compound	space group	method	remark	mixing enthalpy with respect to Immm Al$_{2}$GaP$_{3}$ and Immm Al$_{2}$GaN$_{3}$ [meV per atom]
Al$_{4}$Ga$_{2}$PN$_{5}$	C2, No. 5	PET-OMAD-S (machine-learned potential)	doubtful: the cell and its end members may not have kept one structure	222.3